First-principles data

According to PBE, a neutral Zr vacancy (site 1 of 2) in a sheet of HfZr2TaS8 (24-atom cell) (remark: doubtful) has a density of states within about 0.4 eV of the Fermi level of 0.361 states/eV per atom.
According to PBEsol, a neutral As-site vacancy (next to 6 Hf and 3 Ru) in BiRu3Hf3As2 [P3] (supercell size: 27 atoms) has a density of states within about 0.4 eV of the Fermi level of 0.479 states/eV per atom.
According to r²SCAN, CoB [Pnma] has a density of states within about 0.4 eV of the Fermi level of 0.276 states/eV per atom.
At the PBE level, Ru6YLaSi4 [P6/mmm] shows a density of states within about 0.4 eV of the Fermi level of 0.826 states/eV per atom.
At the PBE level, the neutral B interstitial in Cu2H [C2/m] (supercell size: 36 atoms) shows a density of states within about 0.4 eV of the Fermi level of 0.175 states/eV per atom.
According to rSCAN, Heusler SnFe2Ti [Fm-3m] has a density of states within about 0.4 eV of the Fermi level of 0.149 states/eV per atom.
According to PBE, Cu substituting for Pd (site 3 of 3) in PdSe [P42/m] (1-in-16 replacement) has a density of states within about 0.4 eV of the Fermi level of 0.278 states/eV per atom.
According to revPBE, Al4CuPt3 [R3] (remark: doubtful: the average over energy may be far from the value at the Fermi level itself, and can even change the other way) has a density of states within about 0.4 eV of the Fermi level of 0.215 states/eV per atom.
According to PW91, Al substituting for Co in ZrHfCo4Si4 [P4/mmm] (x_Al = 25%) has a density of states within about 0.4 eV of the Fermi level of 0.405 states/eV per atom.
According to rSCAN, ZrTi2H3 [Ama2] has a density of states within about 0.4 eV of the Fermi level of 0.576 states/eV per atom.
According to PBEsol, Mn2Co4GaSi [R-3m] has a density of states within about 0.4 eV of the Fermi level of 0.448 states/eV per atom, a spin polarisation near the Fermi level of 72.62 % and a largest spin moment on one atom of 2.671 μB.
At the PBE+D3(BJ) level, a neutral O interstitial in Ga2Al2N2AsP [P2] (32-atom cell) (remark: doubtful) shows a density of states within about 0.4 eV of the Fermi level of 0.102 states/eV per atom.